ZnAgPt2 (#166) | r2SCAN | volume per atom: 15.3 A^3/atom
Ni2Mg2Ca3As4 (#164) | r2SCAN | volume per atom: 20.9 A^3/atom
MgV3P4O14 (#14) | r²SCAN+U | volume per atom: 10.9 A^3/atom
ReZr2 (#136) | r2SCAN | volume per atom: 19.6 A^3/atom